DFT results

P213 RuSi(110) on R-3m RbDyS2(10-11) by r2SCAN+rVV10 with HSE06 band edges (remark: 4f levels left out) -> valence offset (film less substrate) 2.05 eV, conduction offset (film less substrate) -0.40 eV
AlGaAs2(100) [zincblende (110)]/InP(110) heterojunction by HSE (remark: not checked against measurements) -> valence offset (film less substrate) 0.12 eV, conduction offset (film less substrate) 0.49 eV
Fd-3m MgAl2O4(111) on Pbcn MgNb2O6(100) by r2SCAN+rVV10 with HSE06 band edges -> valence offset (film less substrate) 1.67 eV, conduction offset (film less substrate) 3.76 eV
ZnGeO3(0001)/BaSe3(100) heterojunction by r2SCAN+rVV10 with HSE06 band edges -> valence offset (film less substrate) -0.97 eV, conduction offset (film less substrate) 1.64 eV
Lu2O3(100)/ZnGa2S4(100) heterojunction by r2SCAN+rVV10 with HSE06 band edges -> valence offset (film less substrate) -1.08 eV, conduction offset (film less substrate) 1.06 eV
hexagonal ZnS(0001)A [4H polytype]/TlErS2(0001) heterojunction by r2SCAN+rVV10 with HSE06 band edges (remark: 4f levels left out) -> valence offset (film less substrate) -1.78 eV, conduction offset (film less substrate) -0.15 eV
rhombohedral BaTiO3(11-20)/CaIn2P2(10-10) heterojunction by r2SCAN+rVV10 with HSE06 band edges -> valence offset (film less substrate) -3.92 eV, conduction offset (film less substrate) -1.40 eV
F-43m GaP(110) on Fm-3m K2S(110) by r2SCAN+rVV10 with HSE06 band edges -> valence offset (film less substrate) 1.76 eV, conduction offset (film less substrate) 0.62 eV
monoclinic Al2O3(100)/AgAlS2(101) heterojunction by r2SCAN+rVV10 with HSE06 band edges -> valence offset (film less substrate) -2.68 eV, conduction offset (film less substrate) 0.76 eV
F-43m ZnTe(110) on Fm-3m CaF2(110) by r2SCAN+rVV10 with HSE06 band edges -> valence offset (film less substrate) 5.30 eV, conduction offset (film less substrate) -2.16 eV
Pnma LaAsTe(001) on I-42d MgSiAs2(110) by r2SCAN+rVV10 with HSE06 band edges -> valence offset (film less substrate) 0.54 eV, conduction offset (film less substrate) -0.76 eV
AlGaAs2(112) [zincblende (110)]/CuGaSe2(110) heterojunction, lattice match 2 by r2SCAN+rVV10 with HSE06 band edges (remark: not checked against measurements) -> valence offset (film less substrate) 0.13 eV, conduction offset (film less substrate) 0.52 eV
cubic GaN(111)B/BP(111)A heterojunction, lattice match 4 by r2SCAN+rVV10 with HSE06 band edges (remark: not checked against measurements) -> valence offset (film less substrate) -1.93 eV, conduction offset (film less substrate) -0.88 eV
ZnAl2O4(111)/LiNbO2(0001) heterojunction by r2SCAN+rVV10 with HSE06 band edges -> valence offset (film less substrate) -2.76 eV, conduction offset (film less substrate) 0.92 eV
SrN6(001)/SnSe(010) [Cmcm] heterojunction by r2SCAN+rVV10 with HSE06 band edges -> valence offset (film less substrate) -3.71 eV, conduction offset (film less substrate) 0.71 eV
Rb2PbCl6(111)/hexagonal MoTe2(0001) heterojunction by r2SCAN+rVV10 with HSE06 band edges -> valence offset (film less substrate) -1.89 eV, conduction offset (film less substrate) -0.82 eV